Q: What does GGA-PBEsol give for a neutral O vacancy in Ba3SbO6 [R-3] (30-atom cell, from the pure elements)?
A: The ΔE_f is -0.71 eV.

Task: estimate the MACE-MPA-0 (machine-learned potential) result for Ru₄IrCo₅ [P3m1].
Answer: compression modulus 264 GPa

Q: What does OFR2 give for Hf substituting for Cu in La2Cu2O5 [Pbam] (1 in 8)?
A: The density of states within about 0.4 eV of the Fermi energy is 0.208 states/eV per atom.

Q: What does HSE06 give for Mg₃Au₂Zn₂ [Cmmm] (remark: doubtful: it includes the strain energy of another functional's geometry)?
A: The E_form is -0.32 eV per atom.

Task: estimate the GGA-PBEsol result for the (010) facet of La₅Sn₂Ge [Pbam] (19.0 Å thick).
Answer: work function 2.74 eV

Task: estimate the r2SCAN+D4 result for the Oᵢ× defect in SrInBi₂ [P4/mmm] (periodic cell with 32 atoms).
Answer: density of states within about 0.4 eV of the Fermi energy 0.432 states/eV per atom

Q: What does HSEsol give for MnHgTe₂ [R-3m]?
A: The calculated band gap is 0.00 eV.

Q: What does HSE06 give for the (110) facet of lithium aluminum oxide [I4₁/amd] (6.9 Å thick)?
A: The surface energy σ is 2.13 J m-2.

Q: What does r²SCAN give for the Mo(Cu) defect in copper [Fm-3m] (1 of 27 replaced) (remark: doubtful)?
A: The substitutional energy is 2.17 eV.

Q: What does r²SCAN give for the Vac(W)× defect (site 1 of 2) in WMo [P4/nmm] (W-rich limit, 32-atom supercell) (remark: doubtful)?
A: The ΔE_f is 3.48 eV.

Task: estimate the r2SCAN+rVV10 result for the (110) facet of Cs₂ScAgF₆ [Fm-3m] (9.5 Å thick).
Answer: surface energy σ 0.49 J m-2

Q: What does r²SCAN give for the (11-20) facet of Rb₄BeP₂ [R-3m] (5.7 Å thick)?
A: The surface energy σ is 0.23 J m-2.

Task: estimate the rev-vdW-DF2 result for the Se(N) defect (next to 1 C) in copper(I) dicyanamide [Cmcm] (1 of 24 replaced) (remark: doubtful).
Answer: calculated largest gap near E_F 0.606 eV

Q: What does r2SCAN+SOC give for Re substituting for W in beta-WB [Cmcm] (1 in 14) (remark: doubtful: it includes the strain energy of another functional's geometry)?
A: The substitutional energy is 0.59 eV.

Q: What does r²SCAN give for the Pb(Ga) defect (next to 3 As and 1 P) in InGa₃PAs₃ [Pmm2] (1 of 12 replaced)?
A: The substitutional energy is 1.86 eV.

Task: estimate the PET-OMat-S (machine-learned potential) result for the Ge(P) defect in lacroixite (NaAlPO₄F) (1 of 4 replaced).
Answer: substitutional energy 4.68 eV

Q: What does vdW-DF-C09 give for the Se(N) defect (next to 1 P) in Zn₂PN₃ [Cmc2₁] (1 of 18 replaced) (remark: doubtful: it includes the strain energy of another functional's geometry)?
A: The substitutional energy is 4.46 eV.

Q: What does GGA-PBEsol give for the (110) facet of MgRh₂Si [Fm-3m] (8.4 Å thick)?
A: The density of states within about 0.2 eV of the Fermi energy is 0.456 states/eV per atom.

Q: What does HSE12s give for the (110) facet of KNa₂P [Fm-3m] (5.1 Å thick) (remark: doubtful: it includes the strain energy of another functional's geometry)?
A: The surface energy σ is 0.28 J m-2.

Q: What does HSE06 give for Np₂AsP [P4/mmm]?
A: The net spin moment is 1.96 Bohr magnetons per atom.

Q: What does HSE06+D3(BJ) give for the S(Se) defect in P₂Se [P2₁/m] (1 of 8 replaced)?
A: The calculated largest gap near E_F is 0.587 eV and the calculated highest occupied to lowest unoccupied eigenvalue gap is 0.587 eV.

Q: What does r²SCAN give for the Vac(In)× defect (site 2 of 2) in Sc₃In₂Al₃N₈ [P2/m] (periodic cell with 32 atoms)?
A: The average outward displacement of the defect's nearest neighbors is 0.035 Å and the largest displacement of a host atom is 0.123 Å.

Task: estimate the r2SCAN+rVV10 result for Ca4H7F [P-43m] (remark: doubtful: it includes the strain energy of another functional's geometry).
Answer: formation energy referenced to the Fm-3m phases of CaF₂ and CaH₂ 0.164 meV per atom

Q: What does vdW-DF-cx give for MgV2ZrO6 [R3]?
A: The calculated largest gap near E_F is 0.435 eV and the calculated highest occupied to lowest unoccupied eigenvalue gap is 0.000 eV.